First-principles data

Compound; Symmetry; System; Method; Remark; Result
AsSZr; Immm, orthorhombic; -; r2SCAN+rVV10; -; volume 19.2 Å³ per atom
NaSrHg; I4/mmm; -; r2SCAN+rVV10; -; energy of formation -0.35 eV per atom
Mg₂PtSc; Fm3̄m, cubic; -; r2SCAN; -; net moment 0.00 μB per atom
Ca₃Si₂O₆(OH)₂·2H₂O; Cc, monoclinic; point defect V_O⁰, O-rich; r2SCAN; -; defect formation energy 3.63 eV
BiGe₁₆P₃₂Zn₁₅; I4̄, tetragonal; -; r2SCAN; -; volume 20.3 Å³ per atom
Bi₄PbTe₇; P3̄m1, trigonal; -; optB86b-vdW; -; volume 34.6 Å³ per atom
HgMg₂Se₄Zn; I4̄2m, tetragonal; -; HSE06; -; computed least direct gap 2.13 eV
calcium metatantalate (CaTa₂O₆); Pnma, orthorhombic; -; derived from a search for surface states (r2SCAN); -; share of the crystal's semilocal gap that the face keeps 84 %
ScCo3Si2; P6/mmm; (30-31) surface, no spin; r2SCAN; -; work function 4.32 eV
Hf₃N₂Ta; Cmcm, orthorhombic; -; r2SCAN; -; "density 13.91 g/cm³; energy above competing phases 102 meV/atom; cohesive energy 7.34 eV/atom; states at Fermi level 0.34 per eV per atom"
nickel trifluoride (NiF₃); R3̄, rhombohedral; -; r2SCAN; -; computed least direct gap 1.03 eV
CdZr(AsO4)2; C2/m; -; r2SCAN+rVV10; -; "density 4.88 g/cm³; energy above competing phases 59 meV/atom; cohesive energy 5.01 eV/atom"
Ag₃Mg₂; I4/mmm, tetragonal; -; r2SCAN; -; "shear modulus 23 GPa; Young's modulus 62 GPa"
CaO₅Te₂; P2₁/c, monoclinic; gap: HSE06, wavelength: 589, thickness: 500; HSE06 (with r2SCAN's spin-orbit coupling added); -; "computed band gap with spin-orbit coupling 4.59 eV; computed excess of the least direct gap over the band gap with spin-orbit coupling 0.10 eV"
Cd₂Li₇(202̄3); P3̄m1, trigonal; -; RPBE; -; adsorption energy of whole CO2 in RPBE -2.05 eV
Cs₂F₈Mn; Pnma, orthorhombic; -; r2SCAN+rVV10; the magnetic order is undecided; net moment 0.09 μB per atom
Ni₃ScSi₂; Pmmn, orthorhombic; -; r2SCAN; -; net moment 0.00 μB per atom
PdSn₆Sr₂; Cmce, orthorhombic; -; r2SCAN; -; net moment 0.00 μB per atom
Hf₅N₅Zr; C2/m, monoclinic; point defect Coᵢ; r2SCAN; -; "binding energy of one added Co atom -1.82 eV; volume that one added Co atom takes up 11.1 Å³; change of the cell's net moment with one Co atom added 0.00 μB"
magnesium cyanamide (MgCN₂); R3̄m, rhombohedral; (011̄2) surface plane; the study of adsorption in HSE06+D4 (starting from r2SCAN's structures); -; "adsorption energy of O by HSE06+D4 3.39 eV; adsorption energy of S by HSE06+D4 1.58 eV"
B₄C₄Nb₇; Immm, orthorhombic; -; r2SCAN; -; energy of formation -0.76 eV per atom
HHfSb; P6̄m2, hexagonal; -; r2SCAN; -; volume 16.0 Å³ per atom
Sr2Ag6In; P-3m1; compare: mixture; RPBE; -; "volume in RPBE 25.23 Å³ per atom; formation energy in RPBE -0.233 eV per atom"
Al₈As₇Sb(110); F4̄3m, cubic; -; HSE06, as a correction to r2SCAN+rVV10; -; "ionisation energy by HSE06 5.56 eV; electron affinity by HSE06 at the most stable face 3.92 eV"